SOGGA gives tetragonal CoTi₂Ge₂(100) (#127) (6.1 Å film) an electron work function of 4.07 eV.

vdW-DF3-opt2 predicts that tetragonal NbRuRhAl(110) (#99) (6.3 Å film) has an electron work function of 4.72 eV.

optB88-vdW predicts that rhombohedral LaIrAs₂(11-20) (#166) (6.1 Å film) has an electron work function of 3.80 eV.

BLYP predicts that cubic TiTaNbIr(110) (#216) (11.2 Å film) has an electron work function of 4.02 eV.

LDA gives L21 YAg₂In(110) (7.3 Å film) an electron work function of 4.09 eV.

LDA predicts that monoclinic Rh₄Co(001) (#12) (16.8 Å film) has an electron work function of 5.04 eV.

HSE03 gives tetragonal Hf₂Co₂Au(100) (#127) (10.4 Å film) an electron work function of 3.82 eV.

LDA predicts that tetragonal Ti₂WRh(110) (#123) (6.6 Å film) has an electron work function of 4.38 eV.

r2SCAN gives tetragonal NiAuIn₄(101) (#123) (3.7 Å film) an electron work function of 4.05 eV.

HISS predicts that tetragonal ZnAl₃(110) (#123) (8.0 Å film) (remark: doubtful) has an electron work function of 4.56 eV.

PBEsol gives trigonal AgZnGa(11-20) (#156) (7.3 Å film) an electron work function of 4.09 eV.

optB86b-vdW predicts that cubic TiW₂Mn(110) (#216) (6.5 Å film) has an electron work function of 4.88 eV.

HSE12 gives tetragonal La₂Ni₂Sn(100) (#127) (11.2 Å film) (remark: doubtful) an electron work function of 2.29 eV.

r2SCAN predicts that trigonal Pd₂Ag₇(0001) (#162) (6.9 Å film) has an electron work function of 4.55 eV.

LDA gives the (10-10) surface of NiCu (P63/mmc) (8.6 Å film) an electron work function of 5.26 eV.

LDA predicts that tetragonal Sc₄TiIn₅(110) (#123) (8.8 Å film) (remark: doubtful) has an electron work function of 3.64 eV.